Computed values

At the PET-OMAD-S (machine-learned potential) level, CdZn3Se3Te (R3m) shows a volume of 25.1 Å³/atom.